| compound | symmetry | method | result |
|---|---|---|---|
| Au₅Cu | R32, no. 155 | PET-OMAD-S (machine-learned potential) | formation enthalpy 0.00 eV/atom |
| ZrCo₂H₄ | I4₁/a, no. 88 | MACE-MPA-0 (machine-learned potential) | average volume per atom 7.6 A^3/atom |
| ScBa₂NbO₆ | P4/mmm, no. 123 | GGA-PBE | average volume per atom 14.3 A^3/atom |
| ScLuO3 | P3m1 | SevenNet-l3i5+D3(BJ) (machine-learned potential) | lowest zone-center optical phonon frequency (negative if imaginary) 144.0 cm^-1 |